Computed values

At the PBEsol ΔSCF on HSE06 geometries level, an O atom (bonded to 1 Zn at 1.91 Å and 2 In at 2.10 to 2.23 Å; 2.7 Å from the defect's centre; 1.5 Å into the amorphous InGaZnO4 from the interface) at Cu on Ga's site with added H (charge 0; spin moment 1 μB; 3.6 Å into the amorphous InGaZnO4 from the interface) in a stack of amorphous SiO2 on amorphous InGaZnO4 (model 2) (remark: atoms' shifts narrowly missed their lab check; one small model of the interface; a lower structure may be missing) shows an O 1s core-level shift in the initial-state approximation, with respect to the same atom in the absence of the defect of -0.26 eV and an O 1s chemical shift due to final-state effects, relative to the same atom in the defect-free system of -0.35 eV. According to PBEsol ΔSCF on HSE06 geometries, an O atom (bonded to 2 Si at 1.59 to 1.70 Å with an angle of 151°; 3.8 Å from the defect's centre; 0.2 Å into the Si from the interface) at a Si vacancy (charge +1; spin moment 1 μB; 3.4 Å into the Si from the interface) in a stack of SiO$_{2}$/Si(001) (model 3) (remark: atoms' shifts narrowly missed their lab check; one small model of the interface; atoms move off their sites; the defect has rebonded away from its first site) has an O 1s core-level shift in the initial-state approximation, with respect to the same atom in the absence of the defect of 1.19 eV and an O 1s chemical shift due to final-state effects, relative to the same atom in the defect-free system of -0.31 eV. At the r2SCAN ΔSCF on r2SCAN+rVV10 geometries level, a surface O atom (bonded to H and 2 La, and to Al of the adsorbate; 0.2 Å above the adsorbate-free surface's top heavy atom) beside the adsorbed product of the step O-AlMeCl* + H2O → O-AlCl(OH)* + CH4 (earlier: AlMe2Cl monomer binds at O-H and loses Me as CH4) on hydroxylated hexagonal La$_{2}$O$_{3}$(0001) with a surface OH concentration of 10.0 × 10¹⁴ cm⁻² (adsorbed at a surface density of 0.83 × 10¹⁴ per cm²) (remark: its lab check passed, but had no case like this; one of several forms of this termination; the surface is metastable, as it has a lower form; the substrate's O line converged slowly; the product may have lower forms) shows an O 1s BE shift from the substrate line (initial-state part only) of 1.92 eV. According to r2SCAN ΔSCF on r2SCAN+rVV10 geometries, an O atom (in ClHOSb; bonded to H and Sb; accepting an H bond from O, donating an H bond to O) of the adsorbed product of the step O-SbCl2* + H2O → O-SbCl(OH)* + HCl (earlier: SbCl3 binds at O-H and loses Cl as HCl) on OH-terminated α-cristobalite SiO$_{2}$(101) bearing 4.9 single Si–OH groups per square nanometer (adsorbed at a surface density of 0.61 × 10¹⁴ per cm²) (remark: not checked against measurements; the product may have lower forms) has an O 1s XPS shift due to initial-state effects, relative to O with 2 bonded H neighbors in H$_{2}$O vapor of 0.79 eV.